{"compound": "baddeleyite-type hafnium oxide", "system": "Ca_{Hf}-In_{Hf} associate", "method": "r²SCAN", "remark": "the host may rearrange around Ca_Hf–In_Hf(-1)", "metastable (2-/-) thermodynamic transition level above the valence band edge [eV]": 1.13}